Calculated properties

interstitial hydrogen near the interface between amorphous La$_{2}$O$_{3}$ and the underlying amorphous SiO$_{2}$, distance to interface 1 = 4.0 Å, in a-La$_{2}$O$_{3}$, local coordination 1 La + 1 O at q = +1, 3 La at q = -1 by HSE (remark: one site in one model; shallow levels aren't counted; includes a wider rearrangement of the stack) -> equilibrium charge state for E$_{F}$ = E$_{VBM}$ of a-La$_{2}$O$_{3}$ 1 e, q at E$_{F}$ = E$_{CBM}$ of amorphous La$_{2}$O$_{3}$ -1 e
interstitial hydrogen near the interface between amorphous La$_{2}$O$_{3}$ and the underlying amorphous HfO$_{2}$, d = 3.8 Å from interface 1 into a-HfO$_{2}$, bonding: 1 O (q = +1), 2 Hf + 2 La (q = -1) by HSE (remark: one site in one model; shallow levels aren't counted; its depth differs with its charge) -> equilibrium charge state for E$_{F}$ = E$_{VBM}$ of a-La$_{2}$O$_{3}$ 1 e, q at E$_{F}$ = E$_{CBM}$ of amorphous La$_{2}$O$_{3}$ -1 e